formula & space group & method & remark & highest phonon wavenumber at q = 0 (without LO–TO splitting) [cm⁻¹] \\
\hline
Ag$_{2}$SiS$_{3}$ & Cc & HSE06 hybrid DFT & without LO-TO splitting & 583 \\